Calculated properties

- H-terminated Ge(111) (one H per surface Ge atom), etch step (*Ge)3Ge(OH) + H2O(g) + H2O(g) → (*Ge)2Ge(OH)2 + *GeH + H2O(g) (H2O breaking the Ge-Ge back bond, with a second H2O as the proton's relay), simulation cell of 1.25 nm²: r2SCAN+rVV10 length of the new Ge-O bond in the product 1.80 Å, length of the new Ge-H bond in the product 1.54 Å